Simulation summary

* amorphous InGaZnO4 of low density (4.75 g/cm³), O atom (bonded to 2 In, 1 Ga and 1 Zn; 2.84 Å from the defect) at an O vacancy holding two H (charge 0; as two H on metals; the missing O was bonded to 1 In and 3 Zn; nearest metals Zn at 1.9 Å, In at 2.0 Å, Zn at 2.1 Å, Zn at 2.9 Å and Zn at 3.1 Å): LAK on r2SCAN geometries (remark: such values missed their lab check; a learned potential made the glass) quadrupole coupling C_Q of ¹⁷O 3.22 MHz